{"formula": "YFe2BSi", "sg": "I4mm", "xc": "PET-OMat-S (machine-learned potential)", "remark": "without LO-TO splitting", "highest phonon wavenumber at q = 0 (without LO–TO splitting) [cm^-1]": 494}
{"formula": "K2CuPbN6O12", "sg": "Fmmm", "case": "neutral Cu interstitial, 44-atom cell, from the pure elements", "xc": "SevenNet-l3i5 (machine-learned potential)", "energy of formation [eV]": 1.59}